Calculated properties

| Compound | Symmetry | Theory | Result |
|---|---|---|---|
| Nb3Rh2Pt | P4/mmm | r²SCAN | orbital-resolved DOS at E<sub>F</sub> for Nb 4d (eV⁻¹ per Nb atom) 1.03; orbital-resolved DOS at E<sub>F</sub> for Rh 4d (eV⁻¹ per Rh atom) 0.40; orbital-resolved DOS at E<sub>F</sub> for Pt 5d (eV⁻¹ per Pt atom) 0.28 |
| Y2MnIr3 | R-3m | r²SCAN | orbital-resolved DOS at E<sub>F</sub> for Y 4d (eV⁻¹ per Y atom) 0.40; orbital-resolved DOS at E<sub>F</sub> for Mn 3d (eV⁻¹ per Mn atom) 0.47; orbital-resolved DOS at E<sub>F</sub> for Ir 5d (eV⁻¹ per Ir atom) 0.45 |
| YNiZnSi<sub>2</sub> | No. 119 | r²SCAN | orbital-resolved DOS at E<sub>F</sub> for Y 4d (eV⁻¹ per Y atom) 0.35; orbital-resolved DOS at E<sub>F</sub> for Ni 3d (eV⁻¹ per Ni atom) 0.29; orbital-resolved DOS at E<sub>F</sub> for Zn 3d (eV⁻¹ per Zn atom) 0.011; orbital-resolved DOS at E<sub>F</sub> for Si 3p (eV⁻¹ per Si atom) 0.16 |
| EuYbPd<sub>2</sub>Pb<sub>4</sub> | No. 38 | r²SCAN | orbital-resolved DOS at E<sub>F</sub> for Pb 6p (eV⁻¹ per Pb atom) 0.34 |